Calculated properties

AlCl₃ on O-precovered Mo(110) (half monolayer, threefold hollows, 2×1 periodicity), undissociated, 0.89 molecules/nm² by r2SCAN+rVV10 (remark: at best metastable, as a reacted form is lower in r2SCAN+rVV10) → d<sub>min</sub>(Cl_ads-Mo_surf) 2.68 Å, d<sub>min</sub>(Al_ads-O_surf) 1.78 Å, maximum adsorption-induced Al–Cl bond length change 0.138 Å